low-density a-InGaZnO4 (ρ = 4.75 g/cm³), H atom (of a hydroxyl; nearest O at 0.964 and 3.07 Å; its O has Ga at 1.87 Å (which has 4 O), In at 2.21 Å (6 O)) at interstitial H (charge +1; as a hydroxyl; nearest metals Ga at 2.4 Å, In at 2.7 Å, Ga at 3.3 Å, Zn at 3.5 Å and Ga at 3.7 Å) by HSE06 on r²SCAN geometries (remark: such values missed their lab check, which had only other elements; a learned potential made the glass) -> ²H quadrupole coupling constant C_Q 0.308 MHz, asymmetry η_Q of the quadrupole coupling tensor 0.08